{"compound": "GeHf3Sn2N8", "space_group": "Pm", "method": "PET-OMat-S+D3(BJ) (machine-learned potential)", "remark": "doubtful: the cell and its end members may not have kept one structure", "ΔE_mix vs. Pm GeSn5N8 and Pm GeHf5N8 [meV/atom]": 21.26}
{"compound": "ordered MoTe0.75S1.25", "space_group": "No. 1", "system": "neutral antisite Te on the S sublattice (Te_S) (site 5 of 5), 24-atom supercell, elemental reference states", "method": "PBE+D3(BJ)", "formation enthalpy [eV]": 1.15}